La3RhPt2Sn3 (space group P-62m), (10-10) surface, 19.7 Å film by MS-PBEl => work function 2.60 eV